Computed values

Within r2SCAN on HSE06 geometries, Al on Sn's site next to F on O's site in rutile SnO2 (P42/mnm) (charge +1, spin 1/2, about Cs symmetry, nucleus: Sn with 6 O at 2.06 to 2.07 Å, 4.62 Å from the atom with the most spin) (remark: the isotropic part lacks core polarization) is found to have an isotropic ¹¹⁹Sn hyperfine coupling constant A_iso of 22.6 MHz and an A_dip(¹¹⁹Sn) (A∥ = A_iso + 2A_dip) of 0.47 MHz.

A tin dopant on an arsenic site (Sn_As) in cubic gallium arsenide (charge 0, spin 1/2, about C1 symmetry, nucleus: Sn with 4 Ga at 2.54 to 2.65 Å, part of the defect and with the most spin) was studied in DFT-HSE06 (remark: probably depends on the cell's size; sensitive to the k-mesh; rough, as it's sensitive to the k-mesh; the isotropic part lacks core polarization), where its isotropic ¹¹⁹Sn hyperfine coupling constant A_iso equals 185 MHz and its A_dip(¹¹⁹Sn) (A∥ = A_iso + 2A_dip) equals -239 MHz.

A pair made of a tin dopant on a hafnium site and a tungsten dopant on a hafnium site (Sn_Hf–W_Hf) in monoclinic hafnium oxide (#14) (charge -1, spin 1/2, about C1 symmetry, nucleus: Sn with 6 O at 2.06 to 2.39 Å, part of the defect, 3.43 Å from the atom with the most spin) was studied in r2SCAN on HSE06 geometries (remark: this charge is never the stable one; may be spin-contaminated; the isotropic part lacks core polarization), where its isotropic ¹¹⁹Sn hyperfine coupling constant A_iso equals 22815 MHz and its A_dip(¹¹⁹Sn) (A∥ = A_iso + 2A_dip) equals 79.2 MHz.